Computed values

| Compound | System | Method | Remark | IR intensity per cell from the dynamic dipole normal to the surface [km/mol] |
|---|---|---|---|---|
| α-cristobalite SiO2(101) surface with 4.9 single silanol groups per nm² | band of the O-H stretch of OH bonded to Hf and Si (one mode per cell) at the reacting site after the step Hf-O-H* + Zr(NMe2)4 → Hf-O-Zr(NMe2)3* + HNMe2 (earlier: HfCl4 binds at O-H and loses Cl as HCl, then H2O replaces the grafted group's Cl with OH, releasing HCl (three times)), cell area 1.6 nm² | r²SCAN+rVV10 | not checked against measurements; the product may have lower forms | 16 |